First-principles data

## Rb2NaRhF6 [Fm-3m]
HSE06 results
calculated smallest direct band-gap energy E<sub>g</sub>,dir: 4.49 eV